At the PBEsol level, In at the Σ5 (210)[001] symmetric tilt grain boundary in fcc Rh (one solute atom per 0.81 nm²) (remark: the same calculation in r2SCAN missed its lab check) shows a solute binding energy at the most stable site relative to a substitutional site in bulk Rh, negative if bound of -0.84 eV.